First-principles data

At the r2SCAN+U+rVV10 level, RhFe<sub>2</sub>I<sub>8</sub> (Cm, monoclinic) shows a principal EFG component V<sub>zz</sub> at the Rh site of -0.26 ×10²¹ V/m² and a (V<sub>xx</sub> − V<sub>yy</sub>)/V<sub>zz</sub> at the Rh site of 0.84.
According to r2SCAN meta-GGA, BiMnZr<sub>4</sub> (Pnma, orthorhombic) has a principal EFG component V<sub>zz</sub> at the Mn site of -3.72 ×10²¹ V/m², a (V<sub>xx</sub> − V<sub>yy</sub>)/V<sub>zz</sub> at the Mn site of 0.63, an abs(C<sub>Q</sub>) for Mn of 29.7 MHz, a highest zero-field quadrupole resonance frequency of the Mn nuclei of 8.35 MHz, a principal EFG component V<sub>zz</sub> at the Bi site of -9.69 ×10²¹ V/m² and a (V<sub>xx</sub> − V<sub>yy</sub>)/V<sub>zz</sub> at the Bi site of 0.41.